L10 MnPt, +3% biaxial strain in the (100) plane by HSE06 -> magnetic moment 0.0 μB per atom
trigonal Re2W2S3Te5 (P3m1) by r2SCAN+rVV10 -> magnetic moment 0.1 μB per atom
rhombohedral Al2Cu3AgCo2 (R3m) by PBEsol -> magnetic moment 0.2 μB per atom
tetragonal CuAg2Co (P4/mmm), on the lattice of CoPt2Cu by r2SCAN+SOC -> magnetic moment 0.5 μB per atom
rhombohedral KHoSe2 (R-3m) by r2SCAN -> magnetic moment 1.0 μB per atom
CaSb2RuO6 (R3), -1.5% uniaxial strain along [0001] by r2SCAN -> magnetic moment 0.2 μB per atom
MnZn3Te2Se2 (Cmm2) by r2SCAN (remark: not the ground state) -> magnetic moment 0.6 μB per atom
rhombohedral Sn2GaNiO6 (R3) by TM -> magnetic moment 0.2 μB per atom
Mn2MoN (R3m), -2% biaxial strain in the (11-20) plane by HISS (remark: doubtful: the cells may be in different spin or electronic states, so their differences needn't come from the stated change) -> magnetic moment 1.2 μB per atom
orthorhombic Cu2Ag2EuBaGe4 (C222), -1% uniaxial strain along [001] by HISS -> magnetic moment 0.7 μB per atom
tetragonal BiZrEr (P4/nmm), at 4.5 GPa by PBEsol (remark: doubtful: the cells may be in different spin or electronic states, so their differences needn't come from the stated change) -> magnetic moment 0.8 μB per atom
MnFe3Si4 (R3), +1.6% biaxial strain in the (0001) plane, other dimensions held by PBEsol (remark: doubtful: the smearing may have much effect on the result) -> magnetic moment 0.1 μB per atom